When tetragonal ZnY<sub>4</sub>Si<sub>3</sub> (P4/mmm) is calculated with PET-OMat-S (machine-learned potential), the B<sub>0</sub> is 69 GPa.